Crystal	Symmetry	Case	Method	Result
monoclinic Br2HfS2	C2/m	+1.5% equibiaxial strain in (001)	HSE06+D3	longest S bond length in the first coordination shell 2.047 angstrom; strain perpendicular to the (001) plane -0.584 %
orthorhombic Ag2GeS4Sr	Pmn21	-1.5% equibiaxial strain in (100)	HSE	longest S bond length in the first coordination shell 2.545 angstrom; strain perpendicular to the (100) plane 1.463 %
NbSTe	Cm	at 6 GPa	r2SCAN+rVV10	longest S bond length in the first coordination shell 2.512 angstrom; relative volume change -10.74 %
TaW3S5Se3	Cm	-1% biaxial strain in the (100) plane	r2SCAN+D3(BJ)	longest S bond length in the first coordination shell 2.445 angstrom; strain perpendicular to the (100) plane 0.367 %